First-principles data

When interstitial H in a non-crystalline In-Sn-Zn mixed oxide (In:Sn:Zn = 1:1:1 by moles of metal) (Fermi level at the conduction band minimum, against ½H2) is calculated with HSE06 (relaxed in HSE06) (remark: a learned potential made the glass; the activation energy is too high, to judge by measurements on In-Ga-Zn oxides), the sample-to-sample σ of the lowest-site formation energy plus long-range migration barrier, q = +1 is 0.10 eV.